Simulation summary

low quartz (SiO2), Hf–Hf complex (Hf_Si–Hf_Si), charge +1, spin 1/2, about C1 symmetry, nucleus: Hf with 4 O at 1.90 to 2.08 Å, part of the defect, 2.08 Å from the atom with the most spin by HSE06 -> site spin magnetisation (Voronoi-cell integration) -0.003 electrons, integrated s spin density inside the atomic PAW sphere -0.001 electrons, l = 1 component of the spin population in the atom's PAW sphere 0.001 electrons, d-orbital spin population in the atom's PAW sphere -0.009 electrons
diamond cubic Si [Fd-3m], Se on Si's site next to interstitial F, charge 0, spin 1/2, about Cs symmetry, nucleus: Si with 3 Si at 2.34 Å and 1 Se at 2.41 Å, 4.15 Å from the atom with the most spin by r2SCAN on HSE06 geometries (remark: probably depends on the cell's size; sensitive to the k-mesh) -> site spin magnetisation (Voronoi-cell integration) 0.065 electrons
ordered Hf0.5Zr0.5O2 [Pc], Ga–H complex (Ga_Hf–H_i), polar orthorhombic phase, Hf and Zr in alternate (001) planes, charge +1, spin 1/2, about C1 symmetry, nucleus: Zr with 7 O at 2.04 to 2.28 Å, 2.14 Å from the atom with the most spin by r2SCAN on HSE06 geometries (remark: a lower, rearranged state exists) -> site spin magnetisation (Voronoi-cell integration) -0.008 electrons
4H-SiC [P63mc], Al on Si's site next to Cl on C's site, 4H polytype, charge +1, spin 1/2, on the hexagonal site of C and the hexagonal site of Si, about Cs symmetry, nucleus: Si with 4 C at 1.89 to 1.91 Å and 1 Si at 2.64 Å, 2.64 Å from the atom with the most spin by PBEsol on HSE06 geometries -> site spin magnetisation (Voronoi-cell integration) 0.045 electrons
zinc-blende GaAs [F-43m], O on As's site next to S on As's site, charge +1, spin 1/2, about Cs symmetry, nucleus: Ga with 2 As at 2.48 Å and 1 S at 2.50 Å, with the most spin by DD-PBE0 on HSE06 geometries (remark: this charge is never the stable one) -> site spin magnetisation (Voronoi-cell integration) 0.386 electrons
ZrSiO4 [I41/amd], Y on Zr's site next to Y on Zr's site, charge -1, spin 1/2, about Cs symmetry, nucleus: O with 1 Si at 1.61 Å, 1 Y at 2.23 Å and 1 Zr at 2.23 Å, 2.97 Å from the atom with the most spin, mean of 2 alike by r2SCAN on HSE06 geometries -> site spin magnetisation (Voronoi-cell integration) 0.034 electrons
α-quartz GeO2 [P3121], Y on Ge's site next to Y on Ge's site, charge -1, spin 1/2, about C1 symmetry, nucleus: Y with 7 O at 2.09 to 3.01 Å, part of the defect, 4.74 Å from the atom with the most spin by PBEsol on HSE06 geometries (remark: this charge is never the stable one) -> site spin magnetisation (Voronoi-cell integration) 0.003 electrons
2H-AlN, S–Ti complex (S_N–Ti_Al), charge +1, spin 1/2, about Cs symmetry, nucleus: Al with 4 N at 1.86 to 1.94 Å, 2.76 Å from the atom with the most spin, mean of 2 alike by PBEsol on HSE06 geometries -> site spin magnetisation (Voronoi-cell integration) 0.014 electrons
monoclinic ZrO2 [P21/c], Sc-on-Zr substitution, charge 0, spin 1/2, about C1 symmetry, nucleus: Sc with 7 O at 2.06 to 2.35 Å, part of the defect, 2.2 Å from the atom with the most spin by PBEsol on HSE06 geometries (remark: a lower, rearranged state exists) -> site spin magnetisation (Voronoi-cell integration) -0.009 electrons
monoclinic HfO2 [P21/c], C on O's site next to W on Hf's site, charge -1, spin 1/2, on the O site with 4 Hf at a mean 2.20 Å, about C1 symmetry, nucleus: W with 1 C at 1.85 Å and 6 O at 2.00 to 2.71 Å, part of the defect and with the most spin by r2SCAN on HSE06 geometries -> site spin magnetisation (Voronoi-cell integration) 0.796 electrons
periclase (MgO), Ti–vacancy complex (Ti_Mg–V_O), charge -1, spin 3/2, about C4v symmetry, nucleus: Ti with 5 O at 2.23 to 2.36 Å, part of the defect and with the most spin by PBEsol on HSE06 geometries (remark: not a gapped ground state in this method) -> site spin magnetisation (Voronoi-cell integration) 2.031 electrons
A-La2O3, Co-on-La substitution, charge +2, spin 3, about Cs symmetry, nucleus: La with 7 O at 2.32 to 2.77 Å, 3.39 Å from the atom with the most spin by HSE06 (remark: a lower, rearranged state exists) -> site spin magnetisation (Voronoi-cell integration) -0.001 electrons, integrated s spin density inside the atomic PAW sphere 0.001 electrons, l = 1 component of the spin population in the atom's PAW sphere 0.003 electrons, d-orbital spin population in the atom's PAW sphere -0.003 electrons